DFT results

| Compound | Space group | System | experimental value | Method | Remark | E_vac − E_F [eV] |
|---|---|---|---|---|---|---|
| VCuAl | - | (001) film, about 8 Å thick, with Au for the outermost Cu | - | OFR2 | - | 4.8 |
| CaPt2Ga2 | - | (100) surface slab, ~8 Å thick, indexed on the ordered crystal's axes, outermost Ca replaced by Sr | - | r2SCAN | - | 3.6 |
| monoclinic Pd2Au3CuSn6 | C2/m | (110) surface, d_slab = 12.3 Å | - | vdW-DF3-opt2 | - | 4.6 |
| orthorhombic chromium disilicide | Fddd | (010) surface, d_slab = 9.5 Å | CrSi2 (P6222): work function = 3.9 eV (approximate mid-value of reported values) | SCAN+rVV10 | doubtful | 4.7 |
| V5Si | Cmmm | (100) surface, 8.1 Å film | - | HSE06 | - | 4.9 |
| rhombohedral Bi2AsS | R-3m | (11-20) surface, d_slab = 8.0 Å | - | HSE12s+SOC | - | 4.2 |
| orthorhombic Y3Pt2PdIn2Sn | Amm2 | (010) surface, d_slab = 19.9 Å | - | r2SCAN | - | 3.5 |
| tetragonal PdNiP | P4/nmm | (100) surface, d_slab = 10.7 Å | - | PBEsol | - | 5.2 |
| BaMoF6 | - | (11-20) surface slab, ~11 Å thick, indexed on the ordered crystal's axes, outermost F replaced by Br | - | mBEEF | - | 6.5 |
| ZrCuAl | P-6m2 | (11-20) surface, 6.3 Å film | - | r2SCAN+SOC | - | 4.2 |
| tetragonal Zr2NbBi | P4/mmm | (110) surface, d_slab = 12.9 Å | - | HSE06 | - | 4.1 |
| MnAlSi | I4mm | (110) surface, 6.4 Å film | - | PBEsol | - | 4.5 |
| CrRu5Al4 | P4/mmm | (110) surface, 8.4 Å film | - | GAM | doubtful | 4.6 |
| Pd8Si2P | C2/m | (110) surface, 11.6 Å film | - | BLYP | - | 4.1 |
| tetragonal Hf5NbRh4 | P4/mmm | (110) surface, d_slab = 4.7 Å | - | HSE06 | - | 3.9 |
| ZrRuIn | Cmcm | (110) surface, 8.1 Å film | - | MS-PBEl | - | 3.2 |
| tetragonal Ti3Se | I-4 | (110) surface, d_slab = 14.2 Å | - | r2SCAN+SOC | - | 3.2 |
| NaOsOCl4 | C2/m | sheet, 2 layers | - | optB88-vdW | - | 7.1 |
| tetragonal MnAg3Se4 | I-42m | (100) surface, d_slab = 11.7 Å | - | r2SCAN | - | 5.8 |
| Sc5AsSe5 | C2/m | (100) surface, 11.4 Å film | - | N12 | - | 3.5 |
| Rh3CuZn2 | Cmmm | (010) surface, 18.9 Å film | - | PBEsol | - | 5.1 |
| RhCo | C2/m | (001) surface, 17.3 Å film | - | PBEsol | - | 4.8 |
| epsilon-Ti2N | P42/mnm | (110) surface, 6.9 Å film | - | HSE06 | - | 3.6 |
| Ta2VFe | Fm-3m | (110) surface, 10.8 Å film | - | MS0 | - | 4.6 |